HSE gives Sn on Si's site next to interstitial C in diamond cubic Si [Fd-3m] (charge +1, spin 1/2, about Cs symmetry, nucleus: Si with 1 C at 1.83 Å, 3 Si at 2.33 to 2.65 Å and 1 Sn at 2.70 Å, 1.83 Å from the atom with the most spin) (remark: sensitive to the k-mesh; rough, as it's sensitive to the k-mesh; the isotropic part lacks core polarization) a weakest principal silicon-29 hyperfine coupling of 37.3 MHz, an intermediate-magnitude principal value of the ²⁹Si hyperfine tensor of 39.4 MHz and a ²⁹Si principal hyperfine coupling constant of largest magnitude of 40.6 MHz.